First-principles data

Task: estimate the r2SCAN+rVV10 result for V/Cu(110) (single adatom).
Answer: d_min(adatom–Cu) at the saddle point of the lowest-energy hopping path 2.38 Å, saddle-point height over the outermost atom of the clean surface, lowest-energy hopping path 1.27 Å, Bader charge at the transition state of the lowest-barrier hop 0.79 e and adatom local spin magnetic moment, magnitude, by Hirshfeld analysis at the saddle of the minimum-barrier hop 3.03 μ_B